Simulation summary

Formula, Space group, Method, Remark, Energy of mixing from InNiO3 and TiNiO3 in the R3c structure [meV/atom]
TiInNi2O6, R3, WC, doubtful: it includes the strain energy of another functional's geometry, 14.19